First-principles data

We ran HSEsol on the (100) surface of Ca2CdAsSb (Cmc21) (4.4 Å film) and found that its conduction band minimum below the vacuum level is 3.12 eV.
When a 2D form of AsP$_3$ (No. 8) (3L) is calculated with r²SCAN+D3(BJ) (remark: doubtful), the ionization potential is 5.69 eV.